Computed values

amorphous As2Se3, reaction As-Se + H2 → As-H + H-Se of one molecule with one As-Se bond, at one 2.52 Å bond picked for a low product, with the attacked As bonded to 3 Se, and the leaving Se to 2 As at an angle of 87° to the bond
functional: r2SCAN+rVV10
remark: a learned potential made the glass
zero-point correction ΔE_ZPE for the intact molecule adjacent to the bond before reaction (vs. isolated molecule and pristine glass): 0.07 eV
transition-state ΔZPE with respect to the free molecule and the bare glass: 0.02 eV
ZPE-corrected minus uncorrected reaction energy (both measured from the free gas and the empty glass): 0.13 eV

amorphous SiOₓ with x = 1.75 (modelled as Si40O70), reaction Si-O + H2 → Si-H + H-O of one molecule with one Si-O bond, at one 1.65 Å bond picked for a low transition state, with the attacked Si bonded to 3 O and 1 Si, and the leaving O to 2 Si at an angle of 135° to the bond
functional: r2SCAN+rVV10
remark: the glass is a bond-switching model
zero-point correction ΔE_ZPE for the intact molecule adjacent to the bond before reaction (vs. isolated molecule and pristine glass): 0.05 eV
transition-state ΔZPE with respect to the free molecule and the bare glass: 0.09 eV
ZPE-corrected minus uncorrected reaction energy (both measured from the free gas and the empty glass): 0.25 eV

GeSe2 (amorphous), reaction Se-Se + CH3OH → Se-OCH3 + H-Se of one molecule with one Se-Se bond, at one 2.31 Å bond picked for a low product, with the attacked Se bonded to 1 Se and 1 Ge, and the leaving Se to 1 Se and 1 Ge at an angle of 108° to the bond
functional: r2SCAN+rVV10
remark: a learned potential made the glass
zero-point correction ΔE_ZPE for the intact molecule adjacent to the bond before reaction (vs. isolated molecule and pristine glass): 0.03 eV
ZPE-corrected minus uncorrected reaction energy (both measured from the free gas and the empty glass): -0.07 eV

hydrogenated a-Si containing 10 atomic percent hydrogen (represented by H12Si108), reaction Si-Si + CH3OH → Si-OCH3 + H-Si of one molecule with one Si-Si bond, at one 2.43 Å bond picked for a low product, with the attacked Si bonded to 4 Si, and the leaving Si to 4 Si at angles of 62°, 91° and 119° to the bond
functional: r2SCAN+rVV10
remark: a learned potential made the glass; some cells of the glass have a lower form
zero-point correction ΔE_ZPE for the intact molecule adjacent to the bond before reaction (vs. isolated molecule and pristine glass): 0.07 eV
ZPE-corrected minus uncorrected reaction energy (both measured from the free gas and the empty glass): 0.00 eV

Al2SiO5 (amorphous), reaction Si-O + H2 → Si-H + H-O of one molecule with one Si-O bond, one 1.61 Å bond screened for low product energy, nearest neighbours 4 O for the attacked Si and 1 Si plus 1 Al for the leaving O, whose bond angle is 113°
functional: r2SCAN+rVV10
remark: a learned potential made the glass; other bonds change too
zero-point correction ΔE_ZPE for the intact molecule adjacent to the bond before reaction (vs. isolated molecule and pristine glass): 0.10 eV
ZPE-corrected minus uncorrected reaction energy (both measured from the free gas and the empty glass): 0.24 eV

GeSe (amorphous), reaction Ge-Ge + H2S → Ge-SH + H-Ge of one molecule with one Ge-Ge bond, local geometry of one site picked for a low-lying saddle point: 2.6 Å bond from the attacked Ge (bound to 2 Se, 1 Ge) to the leaving Ge (bound to 2 Se, 2 Ge, angles to the bond 103°, 110° and 127°)
functional: r2SCAN+rVV10
remark: a learned potential made the glass; includes a lasting rearrangement of the glass
zero-point correction ΔE_ZPE for the intact molecule adjacent to the bond before reaction (vs. isolated molecule and pristine glass): 0.08 eV

Zn2SiO4 (amorphous), reaction Si-O + H2 → Si-H + H-O of one molecule with one Si-O bond, one representative bond, r = 1.68 Å, attacked atom Si (neighbors O ×4), leaving atom O (neighbors Si ×1, Zn ×3, angles to the bond 87°/108°/108°)
functional: r2SCAN+rVV10
remark: a learned potential made the glass
zero-point correction ΔE_ZPE for the intact molecule adjacent to the bond before reaction (vs. isolated molecule and pristine glass): 0.15 eV

WO3 (amorphous), reaction W-O + H2S → W-SH + H-O of one molecule with one W-O bond, one typical bond, r = 1.81 Å, θ(W–O–W) = 124°, nearest neighbors of attacked W: 4 O, of leaving O: 2 W
functional: r2SCAN+rVV10
remark: a learned potential made the glass; its cells are open ones, with large voids
zero-point correction ΔE_ZPE for the intact molecule adjacent to the bond before reaction (vs. isolated molecule and pristine glass): 0.10 eV